Computed values

DFT (r2SCAN) run on NbMo₂(100) surface (space group #69), 4.8 Å film finished: workfunction = 3.6 eV
DFT (PBE) run on Zr2AsP3S12 (space group Pm) (remark: doubtful) finished: hole effective mass (harmonic mean over directions) = 0.883 mₑ